DFT results

P at the (20-21)[1-210] symmetric tilt grain boundary of hcp Ru, replacing the most tightly squeezed ruthenium atom, one solute atom for every 0.72 nm² by r²SCAN (remark: this method missed its lab check) -> solute binding energy relative to a substitutional site in bulk Ru, negative if bound -0.27 eV